First-principles data

Task: estimate the rev-vdW-DF2 result for SiHOC(CH3)(CHC(CH3)(O)) adsorbed on Si-terminated MnP-type RhSi(011) (axes b < a < c).
Answer: d(Si–H) in the adsorbate 1.50 Å